First-principles data

r2SCAN+D3(BJ) predicts that tetragonal InNaTe2 in I-42d, tetragonal has a calculated direct band gap of 1.772 eV.
M06-SX predicts that tetragonal Pb4S2SeTe in I-42m, tetragonal has a calculated direct band gap of 0.972 eV and a harmonic average of the effective mass of holes over crystal directions of 0.512 m₀.